Simulation summary

HISS run on InPt5, slab cut parallel to the (010) plane, ~8 Å slab cut parallel to the {110} planes of the cubic parent structure finished: calculated band gap = 0.0 eV